In6GaP4As3 in Cm, neutral H interstitial, 28-atom cell by r²SCAN -> largest atomic shift in the host crystal 0.497 Å
Cu4BaAs2 (10-10) surface in R-3m, No. 166, 6.0 Å slab by HISS (remark: doubtful: it includes the strain energy of another functional's geometry) -> γ_surf 1.0 J/m2
SnCs2Br2Cl2I2 in Fmmm, No. 69 by r²SCAN -> ΔH_mix relative to Cs2SnBr4I2 (I4/mmm) and Cs2SnCl4I2 (I4/mmm) 2.806 meV per atom
PtRh3La2P4 in C222, No. 21, neutral lanthanum vacancy, vs. pure elements, 30 atoms/cell by HSE06 (remark: doubtful: it includes the strain energy of another functional's geometry) -> E_form 5.5 eV
Sc2CsF7 in Cmmm, No. 65 by HSE06 -> theoretical largest spacing between adjacent energy levels near the Fermi level 7.894 eV, theoretical energy gap between occupied and unoccupied states 7.894 eV
Mg5CaSe6 in C2/m, No. 12 by PET-MAD-S 1.6 (machine-learned potential) (remark: without LO-TO splitting) -> highest optical phonon frequency at Γ 324 cm⁻¹
SnLa2BaO6 (0 0 1) surface in P2_1/c, No. 14, 8.7 Å slab by SevenNet-0 (machine-learned potential) -> γ_surf 1.0 J/m2
Sn4Pt4PdNi3 in Cm, No. 8 by PBEsol -> formation energy -0.3 eV atom⁻¹
Sn3V2Se10 in C2/m, No. 12, ultrathin sheet, thickness 1 layer by rVV10 -> energy of cleavage 0.4 J/m2
RuSrSi3 (1 0 0) surface in I4mm, No. 107, 8.4 Å slab by r²SCAN -> γ_surf 1.1 J/m2
AlCu4Y5 (1 1 0) surface in P4/mmm, No. 123, 7.3 Å slab by HSE06 -> vacuum work function 3.3 eV
ZrPd2Zn2 in P4/mbm, (100) surface, 11.0 Å film by r2SCAN+SOC -> electronic density of states near the Fermi level (within about 0.2 eV) 0.671 states/eV per atom
InGa7P5As3 in Cm by HSE06 -> theoretical largest spacing between adjacent energy levels near the Fermi level 1.950 eV, theoretical energy gap between occupied and unoccupied states 1.950 eV
ordered Ba0.75Sr0.25Mg2 in R3m, No. 160, lithium-on-magnesium substitution (site 4 of 4), substitution level 1/32 by r²SCAN -> a-axis lattice constant 6.575 Å, unit cell dimension c 32.20 Å, mean distance between the dopant and its 6 nearest neighbours 3.324 Å, change in cell volume per atom 0.059 %
24R-SiC, fluorine-on-carbon substitution (site 1 of 8), dopant: F, 12.5% by mTASK -> theoretical energy gap between occupied and unoccupied states 0.000 eV
Mo2TiSiC4 (11-20) surface in P3m1, No. 156, 5.0 Å slab by r²SCAN -> ionization potential 4.1 eV